Computed values

* ScVAu4 (P4/mmm): r2SCAN with spin–orbit coupling orbital moments (spins along c, V) 0.026 μB
* ZrNbFe₄ (P3̄m1): r2SCAN with spin–orbit coupling orbital moments (spins along c, Zr) -0.015 μB, orbital moments (spins along c, Nb) 0.008 μB, orbital moments (spins along a, Zr) -0.015 μB, orbital moments (spins along a, Nb) 0.001 μB
* VNi6Rh (Amm2): r2SCAN with spin–orbit coupling orbital moments (spins along b, Rh) 0.029 μB, orbital moments (spins along c, V) -0.008 μB, orbital moments (spins along c, Rh) 0.026 μB
* MnNi₂Cu (P4/mmm): r2SCAN with spin–orbit coupling orbital moments (spins along c, Mn) 0.016 μB, orbital moments (spins along a, Mn) 0.013 μB
* Zr₂TiNb (P4/mmm): r2SCAN with spin–orbit coupling orbital moments (spins along c, Ti) -0.025 μB, orbital moments (spins along c, Nb) -0.033 μB, orbital moments (spins along a, Ti) -0.025 μB
* Ti₃V₃Pd₂ (R32): r2SCAN with spin–orbit coupling orbital moments (spins along c, V) -0.017 μB
* MnSbO₄ (Cmmm): r2SCAN with spin–orbit coupling orbital moments (spins along [1 −0.01 0], Mn) -0.002 μB
* Ni₂Pt₆Al (P4₂/mnm): r2SCAN with spin–orbit coupling orbital moments (spins along c, Ni) 0.002 μB, orbital moments (spins along [110], Ni) 0.013 μB
* Mn₂RuZnN (P4/mmm): r2SCAN with spin–orbit coupling orbital moments (spins along c, Mn) 0.017 μB, orbital moments (spins along a, Mn) 0.015 μB
* MgNi14Ir (Amm2): r2SCAN with spin–orbit coupling orbital moments (spins along c, Ir) 0.089 μB, orbital moments (spins along a, Ir) 0.091 μB
* Zr6NiZn5 (Immm): r2SCAN with spin–orbit coupling orbital moments (spins along a, Ni) 0.063 μB
* Y₂MnFeGe₂C (Cm): r2SCAN with spin–orbit coupling orbital moments (spins along [1 0 0.85], Mn) 0.016 μB, orbital moments (spins along [1 0 0.85], Fe) 0.073 μB, orbital moments (spins along [0.07 0 1], Mn) 0.010 μB, orbital moments (spins along [0.07 0 1], Fe) 0.045 μB
* MnAu6In (C2/m): r2SCAN with spin–orbit coupling orbital moments (spins along [1 0 −0.90], Mn) -0.003 μB, orbital moments (spins along b, Mn) 0.001 μB
* Hf6MnGa2 (P-62m): r2SCAN with spin–orbit coupling orbital moments (spins along c, Mn) -0.038 μB
* Ba3Mn2PtO9 (R-3m): r2SCAN with spin–orbit coupling orbital moments (spins along a, Mn) -0.019 μB
* Sc₃Zr₃FeBi₂ (P6̄2m): r2SCAN with spin–orbit coupling orbital moments (spins along c, Fe) 0.059 μB, orbital moments (spins along a, Sc) -0.006 μB, orbital moments (spins along a, Zr) -0.005 μB, orbital moments (spins along a, Fe) 0.044 μB
* Sc₆FeSn₂ (P6̄2m): r2SCAN with spin–orbit coupling orbital moments (spins along c, Fe) 0.047 μB, orbital moments (spins along a, Fe) 0.048 μB
* La₂Co₂P₂N (C2/m): r2SCAN with spin–orbit coupling orbital moments (spins along b, P) 0.003 μB
* Ni₇Rh₂Cu₂ (P1̄): r2SCAN with spin–orbit coupling orbital moments (spins along [−0.08 1 0.51], Rh) 0.059 μB, orbital moments (spins along [−0.08 1 0.51], Cu) 0.002 μB, orbital moments (spins along [0.33 −0.14 1], Rh) 0.060 μB, orbital moments (spins along [0.33 −0.14 1], Cu) 0.003 μB
* Ni₂FeSe₄ (C2/m): r2SCAN with spin–orbit coupling orbital moments (spins along [1 −0.06 −0.14], Ni) 0.051 μB, orbital moments (spins along [1 −0.06 −0.14], Fe) 0.086 μB, orbital moments (spins along [0 1 −0.02], Ni) 0.051 μB, orbital moments (spins along [0 1 −0.02], Fe) 0.075 μB
* MnH₂I₂ (C2/m): r2SCAN with spin–orbit coupling orbital moments (spins along b, Mn) 0.025 μB, orbital moments (spins along b, I) 0.005 μB, orbital moments (spins along [1 0 0.14], Mn) 0.025 μB, orbital moments (spins along [1 0 0.14], I) 0.005 μB
* Fe₂Rh₆Pt (C2/m): r2SCAN with spin–orbit coupling orbital moments (spins along b, Fe) 0.058 μB, orbital moments (spins along [0.22 0 1], Fe) 0.062 μB
* TlPbMnCl₅ (C2/c): r2SCAN with spin–orbit coupling orbital moments (spins along [1 0 0.08], Mn) 0.005 μB, orbital moments (spins along b, Mn) 0.005 μB
* NbNiGe2 (P4/nmm): r2SCAN with spin–orbit coupling orbital moments (spins along c, Nb) 0.005 μB, orbital moments (spins along a, Nb) 0.000 μB
* La₂Ni₃IrGe₄ (P4̄m2): r2SCAN with spin–orbit coupling orbital moments (spins along c, Ir) 0.027 μB, orbital moments (spins along a, Ir) 0.010 μB
* FeCu3Al4 (P4/mmm): r2SCAN with spin–orbit coupling orbital moments (spins along c, Fe) 0.025 μB, orbital moments (spins along a, Fe) 0.027 μB
* La₂ScVO₆ (P2₁/c): r2SCAN with spin–orbit coupling orbital moments (spins along [1 0 −0.30], V) -0.035 μB
* MnNi₆Pt₁₂ (R3̄): r2SCAN with spin–orbit coupling orbital moments (spins along c, Mn) 0.036 μB, orbital moments (spins along c, Ni) 0.019 μB, orbital moments (spins along a, Mn) 0.040 μB, orbital moments (spins along a, Ni) 0.030 μB
* Sc₅HfCo₆ (Cmmm): r2SCAN with spin–orbit coupling orbital moments (spins along c, Hf) -0.023 μB
* CrNiGe (P6̄2m): r2SCAN with spin–orbit coupling orbital moments (spins along c, Cr) -0.008 μB, orbital moments (spins along [1 0.11 0], Cr) -0.009 μB, orbital moments (spins along [1 0.11 0], Ni) 0.005 μB
* Sc₂Fe (C2/m): r2SCAN with spin–orbit coupling orbital moments (spins along [0.62 0 1], Fe) 0.045 μB, orbital moments (spins along b, Fe) 0.045 μB
* FePd₁₂Sb₃ (P4/mmm): r2SCAN with spin–orbit coupling orbital moments (spins along c, Fe) 0.045 μB, orbital moments (spins along a, Fe) 0.074 μB